Simulation summary

PBE with independent particles and HSE06's gap, where absorption reaches 1 per μm predicts that K3ICl4 (P-3m1) (gap: HSE06, wavelength: 589, thickness: 500) has an absorption onset (α = 1 μm⁻¹) of 4.61 eV. r²SCAN+rVV10 with independent particles and HSE06's gap, where absorption reaches 1 per μm predicts that In2ZrCl6 (Fm-3m) (gap: HSE06, wavelength: 589, thickness: 500) (remark: by direct transitions alone, 0.50 eV above the indirect gap) has an absorption onset (α = 1 μm⁻¹) of 4.17 eV. r²SCAN with independent particles and HSE06's gap, where absorption reaches 1 per μm gives K7SbS6 (R3) an absorption onset (α = 1 μm⁻¹) of 1.46 eV. r²SCAN with independent particles and HSE06's gap, where absorption reaches 1 per μm gives KAg3Se2 (P-3m1) (remark: by direct transitions alone, 0.40 eV above the indirect gap) an absorption onset (α = 1 μm⁻¹) of 2.76 eV.